Crystal, Case, Theory, Remark, Segregation energy from a substitutional site in bulk Mo (negative if bound) [eV]
bcc Mo Σ5 (210)[001] symmetrical tilt grain boundary with Cr impurity, "one solute per 0.89 nm² of GB, occupying the most loosely packed Mo site", r²SCAN, this method missed its lab check, 0.01